Crystal & Case & Method & Remark & Defect-induced initial-state ΔE$_B$(Si 2p) for one atom at a distance of 3.3 Å from the defect center [eV] & Defect-induced initial-state ΔE$_B$(O 1s) for one atom at a distance of 3.8 Å from the defect center [eV] & Mean initial-state Si 2p core-level shift (CLS) in binding energy due to the defect for 2 atoms at 3.9 Å from its centre [eV] & Defect-induced initial-state ΔE$_B$(O 1s) for one atom at a distance of 3.9 Å from the defect center [eV] & Defect-induced initial-state ΔE$_B$(Si 2p) for one atom at a distance of 4.0 Å from the defect center [eV] & Defect-induced Si 2p core-level binding energy shift (initial-state approximation, single atom at 4.1 Å from the defect centre, lower-valued of 2 groups there) [eV] \\
\hline
SiO$_2$-on-silicon system with (110) substrate orientation & interstitial H (charge +1; 1.4 Å into the Si from the interface; nearest its centre are H at 0.0 Å, Si at 1.6 Å and Si at 1.6 Å) in a stack & PBEsol on HSE06 geometries & atoms' shifts narrowly missed their lab check; one small model of the interface & 0.39 & 0.29 & 0.33 & 0.26 & 0.33 & 0.31 \\